Calculated properties

When SrP2S6 [C2/c] is calculated with r²SCAN+rVV10, the mean phonon frequency (Sr) is 88 cm-1, the mean phonon frequency (P) is 399 cm-1 and the mean phonon frequency (S) is 238 cm-1.
When electron carriers in CsSr$_2$Nb$_3$O$_{10}$ [P4/mmm] is calculated with HSE06 + spin-orbit coupling, the Seebeck coefficient at 300 K (doping 1e+18 per cm³) is -430 μV/K, the Seebeck coefficient at 300 K (doping 1e+19 per cm³) is -232 μV/K and the Seebeck coefficient at 300 K (doping 1e+20 per cm³) is -56 μV/K.